Calculated properties

| crystal | system | functional | remark | result |
|---|---|---|---|---|
| substitutional Si on Ru sites at the RuAl(110)/O-terminated α-quartz SiO₂(0001) coincidence interface | substituting for Ru 2.5 Å from the interface plane, one solute atom per 1.26 nm², matched at 10:6 surface cells, rotated by 0°, SiO₂ strained by 1.1% and -1% | r2SCAN | not checked against measurements; an idealized interface, with no sites tried inside the SiO2; the partner has distorted; may not be fully relaxed; the host has moments that may be an artifact; the interface was relaxed in a higher electronic state | segregation energy from a substitutional site in bulk RuAl (negative if bound) -2.93 eV |
| RuAl (CsCl prototype), Σ5 (210)[001] symmetric tilt GB, Co on Al site | replacing the most tightly squeezed aluminum atom, one solute atom for every 1.19 nm² | r2SCAN | not checked against measurements | segregation energy from a substitutional site in bulk RuAl (negative if bound) 0.28 eV |
| substitutional Ta on Ru sites at the RuAl(110)/TiN(111) interface (Ti-terminated TiN) | Γ = 1/1.64 atoms/nm², 13:21 interface supercell, twisted by 11.3°, TiN lattice strained 1.7% and -1.2% | PBEsol | not checked against measurements; an idealized interface, with no sites tried inside the TiN | segregation energy from a substitutional site in bulk RuAl (negative if bound) (most stable site) 0.05 eV |
| Mn substituting for Ru at the coincidence interface of RuAl(110) with Si-terminated 3C-SiC(111) | substituting on the most open Ru site, one solute atom per 1.64 nm², matched at 13:20 surface cells, rotated by 16.1°, SiC strained by 0.8% and -1.3% | r2SCAN | not checked against measurements; an idealized interface, with no sites tried inside the SiC | segregation energy from a substitutional site in bulk RuAl (negative if bound) 0.45 eV |